Calculated properties

DFT-HSE06 gives a Si atom (bonded to 2 Si at 2.36 Å and 1 Ge at 2.47 Å; 2.1 Å from the defect's centre; 0.7 Å into the Si from the interface) at a Ge vacancy (charge -1; spin moment 1 μB; 0.7 Å into the Si0.5Ge0.5 from the interface) in a stack of fully strained Si0.5Ge0.5 epilayer on (001)-oriented silicon (remark: one small model of the interface; includes a wider rearrangement of the stack; atoms move off their sites) a ground-state IAO charge of Si of -0.12 e.

DFT-HSE06 gives a Si atom (bonded to 3 O at 1.64 to 1.66 Å and 1 Si at 2.49 Å; 1.3 Å from the defect's centre; 4.6 Å into the amorphous SiO2 from the interface at the C face (000-1) of 4H-SiC) at an O vacancy (charge 0; 4.3 Å into the amorphous SiO2 from the interface at the C face (000-1) of 4H-SiC) in a stack of SiO2 on 4H-SiC(0001) and (000-1) (remark: one small model of the interface) a ground-state IAO charge of Si of 1.35 e.

DFT-HSE06 gives a Si atom (bonded to 1 F at 1.57 Å, 1 O at 1.66 Å and 2 N at 1.69 to 1.74 Å; bonded to the added F; 3.4 Å into the amorphous Si2N2O from the interface) at a Si dangling bond (backed by two N and one O) with added F (charge 0; 3.2 Å into the amorphous Si2N2O from the interface) in a stack of Si2N2O/Si(001) interface (remark: one small model of the interface) a ground-state IAO charge of Si of 1.72 e.

DFT-HSE06 predicts that a Si atom (bonded to 3 O at 1.64 to 1.65 Å and 1 Si at 2.36 Å; 1.3 Å from the defect's centre; 1.0 Å into the amorphous SiO2 from the interface) at a regular Si-Si bond with added F (charge -1; 0.3 Å into the amorphous SiO2 from the interface) in a stack of SiO2/Si(001) interface (remark: one small model of the interface; the passivant doesn't stay bonded at the defect) has a ground-state IAO charge of Si of 1.44 e.

DFT-HSE06 predicts that a Si atom (bonded to 3 N at 1.73 to 1.78 Å and 1 Si at 2.44 Å; 1.4 Å from the defect's centre; 4.8 Å into the amorphous Si3N4 from the interface at the N face (000-1) of Al0.25Ga0.75N) at an N vacancy (charge +1; 5.3 Å into the amorphous Si3N4 from the interface at the N face (000-1) of Al0.25Ga0.75N) in a stack of Si3N4/Al0.25Ga0.75N stack with interfaces on the polar Al0.25Ga0.75N faces (remark: one small model of the interface; includes a wider rearrangement of the stack) has a ground-state IAO charge of Si of 1.13 e.

DFT-HSE06 gives a Si atom (bonded to 3 Si at 2.35 to 2.44 Å; 0.0 Å from the defect's centre; 0.5 Å into the Si from the Si/SiO2 interface at the channel's upper face) at a Si dangling bond (backed by three Si) (charge 0; spin moment 1 μB; 0.5 Å into the Si from the Si/SiO2 interface at the channel's upper face) in a stack of Al2O3 on SiO2/Si(001) (remark: one small model of the interface) a ground-state IAO charge of Si of -0.04 e.

DFT-HSE06 predicts that a Si atom (bonded to 4 N at 1.70 to 1.90 Å; 5.1 Å from the defect's centre; 2.4 Å into the amorphous Si3N4 from the interface) at a Si dangling bond (backed by three N) with Al in place of the Si (charge -1; spin moment 1 μB; 2.1 Å into the amorphous Si3N4 from the interface) in a stack of layer of SiO2 on top of Si3N4 (remark: one small model of the interface) has a ground-state IAO charge of Si of 1.48 e.

DFT-HSE06 gives a Si atom (bonded to 1 H at 1.43 Å and 3 O at 1.60 to 1.64 Å; bonded to the added H; 3.0 Å into the amorphous SiO2 from the interface) at interstitial H (charge -1; 2.5 Å into the amorphous SiO2 from the interface) in a stack of amorphous SiO2 capped with amorphous Hf0.5Zr0.5O2 (remark: one small model of the interface) a ground-state IAO charge of Si of 1.55 e.